r2SCAN run on intermetallic BaPt2Zn4 (100) (P42/mnm), 11.8 Å slab finished: mean distance to the nearest neighbour = 2.644 Å, distance between the film's outermost nuclei = 11.58 Å, shortest distance between two atoms = 2.459 Å
r2SCAN run on intermetallic NiCu2Al (11-20) (R3m), 7.9 Å slab finished: mean distance to the nearest neighbour = 2.401 Å, distance between the film's outermost nuclei = 6.929 Å, shortest distance between two atoms = 2.300 Å
PBEsol run on BaPb3, (0001) film, about 14 Å thick, with Sb for the outermost Pb finished: mean distance to the nearest neighbour = 3.300 Å, height between the outermost atoms = 11.26 Å, distance from a replaced site to the nearest atom of the rest of the film = 3.303 Å
r2SCAN run on BaMgAu (P4/nmm), (101) surface, 4.0 Å film finished: mean distance to the nearest neighbour = 2.821 Å, distance between the film's outermost nuclei = 3.086 Å, shortest distance between two atoms = 2.652 Å